First-principles data

zinc-blende GaAs (space group F-43m), vacancy of Ga, charge -2, spin 1/2, about C3v symmetry, nucleus: As with 3 Ga at 2.45 to 2.46 Å, with the most spin by PBEsol on HSE06 geometries (remark: sensitive to the k-mesh; rough, as it's sensitive to the k-mesh) → quadrupole coupling eQVzz/h of ⁷⁵As 35.5 MHz
L12 Pt3Ga (space group Pm-3m), r2SCAN structure by LAK (remark: the lattice has imaginary phonons at 295 K in one or more functionals) → product ρλ of resistivity and mean free path (constant mean free path) 11.0 ×10⁻¹⁶ Ω m²
gas-phase dissociation GeHEt2⁻ → GeEt2⁻ + H by ωB97M-V//ωB97X-D3(BJ) (remark: not checked against measurements) → dissociation energy at 0 K 3.04 eV
ZnTe (space group F-43m), (110) antiphase boundary, translation state displaced in-plane from the ideal structure, recurring with a period of 30 Å by TASK on r2SCAN geometries (remark: not checked against measurements) → computed band gap narrowing 1.602 eV, valence band edge relative to the perfect crystal's 0.679 eV, conduction band edge relative to the perfect crystal's -0.923 eV
gas-phase reaction Ti(C6H6)2 → Ti(C6H6) + C6H6 by PBE0-D3(BJ) (remark: not checked against measurements; a ground state's spin is unsure) → reaction enthalpy at 298 K 302.2 kJ/mol, reaction entropy at 298 K and 1 bar 198 J/(mol K)
the reaction 15/2 Mo3Si(s) + Mo(N(CH3)2)4(g) → 3/2 Mo5Si3(s) + Si3N4(s) + 8 Mo2C(s) + 12 H2(g) by RPBE//rev-vdW-DF2 (remark: this method missed its lab check, putting depositions too far uphill) → electronic reaction energy -2.05 eV, reaction free energy with each gas at 1 bar (200 °C) -10.44 eV, reaction free energy with each gas at 1 bar (300 °C) -11.64 eV, reaction free energy with each gas at 1 bar (400 °C) -12.87 eV
the gas-phase dissociation GeH2(iPr) → GeH(iPr) + H by B2GP-PLYP-D3(BJ)//ωB97X-D3(BJ) (remark: not checked against measurements) → bond dissociation energy at 0 K 2.36 eV
Al⁺ + O2CH⁻ ion-pair channel in electron collisions with gas-phase Al(O2CH) by B2GP-PLYP-D3(BJ)//ωB97X-D3(BJ) (remark: not checked against measurements) → thermochemical threshold energy at 0 K 7.76 eV
gas-phase dissociative ionization e⁻ + Ti(NH2)2(NMe2) → Ti(NH2)2⁺ + NMe2 + 2 e⁻ by ωB97M-V//ωB97X-D3(BJ) (remark: not checked against measurements; unsure, as CCSD(T) disagrees) → thermochemical threshold energy at 0 K 9.86 eV
SiH adlayer on Si-terminated MnP-type RhSi(011) (b < a < c), 1.58 nm² surface supercell by optB88-vdW//rev-vdW-DF2 (remark: not checked against measurements; at best metastable in rev-vdW-DF2) → mean formation energy per adsorbate (13.9 per nm², against SiH4(g) and H2(g)) -0.17 eV
CaF2(111) slab, reaction Ca* + 2 F* + SiCl4(g) → Ca vacancy + CaFCl(g) + SiFCl3(g) at a top Ca atom (originally bonded to 7 F), surface unit cell of 1.52 nm² by rev-vdW-DF2//r2SCAN+rVV10 (remark: r2SCAN+rVV10 missed its lab check on which materials etch) → overall reaction energy per atom removed 5.27 eV
hydroxylated rutile SnO2(110), with 4.7 terminal OH and 4.7 bridging OH per nm², after replacing 0.8 OH per nm² by F, surface unit cell of 1.29 nm² by RPBE//r2SCAN+rVV10 (remark: sensitive to the slab's thickness) → shift of the vacuum level from the unmodified surface (against the potential deep in the slab) 0.16 eV
splitting of surface-bound HCOOH into surface-bound HCOO and H on the ruthenium (0001) surface already carrying 1.9 ethylcyclopentadienyl ligands per square nanometer, 1.59 nm² surface supercell by harmonic transition-state theory on r2SCAN+rVV10//rev-vdW-DF2 (remark: the same calculation in rev-vdW-DF2 missed its lab check on clean surfaces' barriers; any barrier to entering the layer is left out) → log10 of the reaction probability per collision from the gas (300 °C, if the layer doesn't block it) 0.0
bare NiSi(010), in the setting Pnma, whose b is the shortest axis, inhibitor layer of butanethiol (bound by BuSH → C4H9S* + H*), 1.13 nm² cell by r2SCAN+rVV10 (remark: this method missed its lab check on layers' densities and losses; the slab has a lower form) → saturation coverage (until sites run out or further molecules gain over 1.6 eV less than the first) 4.4 molecules per nm²
process CoF(CO)3(g) + e⁻ → Co(CO)3(g) + F⁺(g) + 2e⁻ by B2GP-PLYP-D3(BJ)//ωB97X-D3(BJ) (remark: not checked against measurements; a ground state's spin is unsure; spin-contaminated) → thermochemical threshold energy at 0 K 21.59 eV
reaction RhO(cod)* → RhO* + cod* on Rh(211), cod: 1,5-cyclooctadiene by harmonic transition-state theory on r2SCAN+rVV10//rev-vdW-DF2 (remark: the same calculation in rev-vdW-DF2 missed its lab check on barriers; the slab's lower magnetic state isn't used) → log10 of the forward rate constant in s⁻¹ (200 °C) 6.7, log10 of the forward rate constant in s⁻¹ (300 °C) 7.9, log10 of the forward rate constant in s⁻¹ (400 °C) 8.7, log10 of the backward rate constant in s⁻¹ (300 °C, per site at unit coverages) 3.9